Calculated properties

r2SCAN+rVV10 gives the reaction C2H5* → H* + C2H4(g) (β-hydride elimination; the group's β H atom goes to the C atom that bore the alkyl) at the two atoms of one dimer (C-C2H5 and C-H) on otherwise H-terminated diamond(001)-(2×1) surface (1.01 nm² cell) a H-C bond length of the newly formed bond in the product of 1.09 Å.